Simulation summary

α-cristobalite SiO2(101) with 2.4 trimethylsilyl-capped oxygen atoms and 2.4 OH groups per nm², band of the antisymmetric Si-O stretch of O bonded to two Si (the higher in wavenumber of 2 such; one mode per cell), 1.6 nm² cell / PBEsol (remark: not checked against measurements; one of several forms of this termination) / infrared intensity (per cell, field normal to the surface) 590 km/mol